Formula  Space group  System  Method  Result
tetragonal In2GaAs3 (100)  I-4m2  In2GaAs3 termination above In2GaAs3  r²SCAN+rVV10  directionally averaged tensile surface stress 0.6 N/m
cubic K3P6N11  P4_132  C_{N}, 8c site (0.2, 0.2, 0.2), in equilibrium with the host's decomposition products  r²SCAN with HSE06 band edges  defect formation energy with E_F halfway between the VBM and CBM 1.11 eV